According to GGA-PBE, Mg3Ru2 (P4132, no. 213) ((001) biaxial strain, ε = -0.5%) has a crystal density of 5.467 g/cm³, an average distance from each atom to its closest neighbor of 2.703 angstrom, a smallest first-neighbour distance of ruthenium of 2.543 angstrom, a largest Ru–ligand distance in the first coordination shell of 2.976 angstrom and a strain along the (001) plane normal of 0.517 %.
At the r²SCAN level, zinc-blende GaAs (F-43m) (-1.5% biaxial strain in the (001) plane) shows a crystal density of 5.374 g/cm³, an average distance from each atom to its closest neighbor of 2.440 angstrom, a smallest first-neighbour distance of gallium of 2.440 angstrom, a largest Ga–ligand distance in the first coordination shell of 2.440 angstrom and a strain along the (001) plane normal of 1.269 %. Measurements on unstrained GaAs (F-43m) find a density of 5.318 g/cm³ (298 K).